First-principles data

| compound | symmetry | theory | result |
|---|---|---|---|
| Sc3Zr2Zn3 | Immm | DFT (r2SCAN) | average net Bader charge per Sc atom 1.41 e; average net Bader charge per Zr atom 0.02 e; average net Bader charge per Zn atom -1.42 e |
| Ca3PdN | Pmma | DFT (r2SCAN) | average net Bader charge per Ca atom 1.28 e; average net Bader charge per Pd atom -1.76 e; average net Bader charge per N atom -2.09 e |
| La4NiZn | F-43m | DFT (r2SCAN) | average net Bader charge per La atom 0.67 e; average net Bader charge per Ni atom -1.62 e; average net Bader charge per Zn atom -1.04 e |
| Fr4TlSbCl12 | P4/mmm | r2SCAN+rVV10 | average net Bader charge per Fr atom 0.88 e; average net Bader charge per Tl atom 1.37 e; average net Bader charge per Sb atom 2.33 e; average net Bader charge per Cl atom -0.60 e |
| La2ZrZn | P4mm | DFT (r2SCAN) | average net Bader charge per La atom 0.42 e; average net Bader charge per Zr atom 0.42 e; average net Bader charge per Zn atom -1.25 e |
| Hf-Co compound Hf2Co3 | Cmce | DFT (r2SCAN) | average net Bader charge per Hf atom 1.46 e; average net Bader charge per Co atom -0.97 e |
| radium strontium yttrium oxide (RaSr2Y6O12) | P-6 | DFT (r2SCAN) | average net Bader charge per Ra atom 1.56 e; average net Bader charge per Sr atom 1.56 e; average net Bader charge per Y atom 2.19 e; average net Bader charge per O atom -1.49 e |
| manganese chromium selenide (Mn3CrSe6) | R-3 | DFT (r2SCAN) | average net Bader charge per Mn atom 1.19 e; average net Bader charge per Cr atom 1.20 e; average net Bader charge per Se atom -0.80 e |
| magnesium thorium sulfide (MgTh8S17) | C2/m | DFT (r2SCAN) | average net Bader charge per Mg atom 1.70 e; average net Bader charge per Th atom 2.40 e; average net Bader charge per S atom -1.23 e |
| cubic BiBa2SbO6 | - | DFT (r2SCAN) | average net Bader charge per Ba atom 1.60 e; average net Bader charge per Bi atom 2.02 e; average net Bader charge per Sb atom 3.01 e; average net Bader charge per O atom -1.37 e |
| AlCuPdMg3Y3 | P-6 | DFT (r2SCAN) | average net Bader charge per Y atom 1.51 e; average net Bader charge per Mg atom 1.27 e; average net Bader charge per Pd atom -2.81 e; average net Bader charge per Cu atom -3.02 e; average net Bader charge per Al atom -2.51 e |
| Ca3NiMnO6 | R-3c | r2SCAN+U | average net Bader charge per Ca atom 1.58 e; average net Bader charge per Ni atom 1.23 e; average net Bader charge per Mn atom 1.94 e; average net Bader charge per O atom -1.32 e |
| Zr-Co-Zn compound ZrCo4Zn | F-43m | DFT (r2SCAN) | average net Bader charge per Zr atom 1.55 e; average net Bader charge per Co atom -0.41 e; average net Bader charge per Zn atom 0.07 e |
| Y-Pd-Pt compound Y6Pd5Pt | Cmmm | DFT (r2SCAN) | average net Bader charge per Y atom 1.67 e; average net Bader charge per Pd atom -1.60 e; average net Bader charge per Pt atom -2.03 e |
| rubidium lead manganese bromide (RbPbMnBr5) | C2/c | r2SCAN+U+rVV10 | average net Bader charge per Rb atom 0.87 e; average net Bader charge per Pb atom 1.22 e; average net Bader charge per Mn atom 1.32 e; average net Bader charge per Br atom -0.68 e |
| MnTi5N6 | C2/m | DFT (r2SCAN) | average net Bader charge per Mn atom 1.35 e; average net Bader charge per Ti atom 1.88 e; average net Bader charge per N atom -1.79 e |
| Ni2Pd5 | C2/c | DFT (r2SCAN) | average net Bader charge per Ni atom 0.39 e; average net Bader charge per Pd atom -0.15 e |
| RbAsClF3 | P-1 | DFT (r2SCAN) | average net Bader charge per Rb atom 0.91 e; average net Bader charge per As atom 1.98 e; average net Bader charge per Cl atom -0.72 e; average net Bader charge per F atom -0.72 e |
| dysprosium nickel arsenide (Dy2Ni12As7) | P-6 | DFT (r2SCAN) | average net Bader charge per Dy atom 1.62 e; average net Bader charge per Ni atom 0.04 e; average net Bader charge per As atom -0.53 e |
| FeSeO4Cl | P4/nmm | r2SCAN+U | average net Bader charge per Fe atom 1.95 e; average net Bader charge per Se atom 3.05 e; average net Bader charge per Cl atom -0.59 e; average net Bader charge per O atom -1.10 e |
| BaPa2N4 | Fd-3m | DFT (r2SCAN) | average net Bader charge per Ba atom 1.45 e; average net Bader charge per Pa atom 2.53 e; average net Bader charge per N atom -1.63 e |
| iron platinum arsenide (FePt5As) | P4/mmm | DFT (r2SCAN) | average net Bader charge per Fe atom 1.11 e; average net Bader charge per Pt atom -0.30 e; average net Bader charge per As atom 0.40 e |
| Cr2GeC MAX phase | - | DFT (r2SCAN) | average net Bader charge per Cr atom 1.11 e; average net Bader charge per Ge atom -0.63 e; average net Bader charge per C atom -1.58 e |
| strontium titanium palladium antimonide (Sr2TiPd4Sb3) | P-4m2 | DFT (r2SCAN) | average net Bader charge per Sr atom 1.41 e; average net Bader charge per Ti atom 1.24 e; average net Bader charge per Pd atom -0.85 e; average net Bader charge per Sb atom -0.22 e |